DFT results

[DFT (PBEsol)] In2GaTe3 (C2/m), (100) surface, 12.8 Å film: surface energy = 0.31 J/m²
[TASK] HgZnSe2 (#1): calculated widest gap near the Fermi level = 0.962 eV, calculated gap between filled and empty levels = 0.962 eV
[PET-OMAD-S (machine-learned potential)] Rb2Cs2Au8As3P (C222) (remark: doubtful: it relaxed to a cell whose proportions differ from the given one's by over 8%): shear modulus (Hill average) = 4.67 GPa, Young's modulus (Hill average) = 13.38 GPa, highest zone-centre vibration of the computed cell = 436.7 cm⁻¹, energy of mixing from RbCsAu4P2 and RbCsAu4As2 in the I-4m2 structure = 2.791 meV/atom, Poisson's ratio (Hill average) = 0.433, longitudinal speed of sound in a polycrystal = 2.311 km/s
[rMS-RPBEl] Cu2HgSiS2Se2 (#42): mean electron mass = 0.13 electron masses
[SevenNet-0 (machine-learned potential)] Hf6Zn7 (#166): bulk modulus = 98 GPa
[r2SCAN+rVV10] YScO3 (Imma), Ba substituting for Y, 1 in 6: calculated widest gap near the Fermi level = 4.031 eV, calculated gap between filled and empty levels = 0.129 eV [measured: YScO3 (amorphous): band gap 6.0 eV (film)]
[hybrid DFT (HSE06)] CsNaHgS2 (C2/m): calculated widest gap near the Fermi level = 3.405 eV, calculated gap between filled and empty levels = 3.405 eV
[sX-LDA] Cr2O3 (#71) (remark: not the ground state): calculated band gap = 3.79 eV [measured: Cr2O3 (R-3c): band gap 3.3 eV (mostly optical)]